We ran LDA on r²SCAN+rVV10 geometries on an unsupported (001) nanosheet comprising 6 cationic layers of orthorhombic Pca21-Hf0.5Zr0.5O2 (polar axis c, Hf and Zr in alternate planes, 1×2 cell, with 2 × (OH⁻ added on the positive face and H⁺ added on the negative face), doped with 1 Mg for Hf and 1 O vacancy per 53 Å² cell, dopants in the outermost cation layer at the polarization's negative face) (remark: not checked against measurements; includes a lasting rearrangement of the host) and found that its solution energy (taking up rock-salt MgO and giving off monoclinic HfO2) is -0.274 eV per Mg.
We ran LDA on r²SCAN+rVV10 geometries on a self-supporting (101)-cut sheet of tetragonal anatase (I41/amd) TiO2 made up of 6 layers of cations (2×1 cell, bare, doped with 1 Mg for Ti and 1 O vacancy per 39 Å² cell, dopants in the second cation layer) (remark: not checked against measurements) and found that its solution energy (taking up rock-salt MgO and giving off rutile TiO2) is 1.562 eV per Mg and its change on doping in the vacuum-level step (face near the dopants minus far face) is -0.33 eV.